Computed values

compound & system & functional & remark & harmonic wavenumber [cm-1] \\
\hline
Q³ α-cristobalite SiO2(101) surface (4.9 SiOH nm⁻²) & band of the wag of SiH2 bonded to Cl and O (one mode per cell) at the reacting site after the step O-SiMe3* + SiH2Cl2 → O-SiH2Cl* + SiMe3Cl (earlier: SiMe3(NMe2) binds at O-H and loses NMe2 as HNMe2), A_cell = 1.6 nm² & rev-vdW-DF2 & such values missed their lab check in r2SCAN+rVV10; the product may have lower forms & 862 \\